At the r2SCAN level, MoN in P63/mmc shows a total density of states (TDOS) at E<sub>F</sub> of 0.338 states/eV per atom.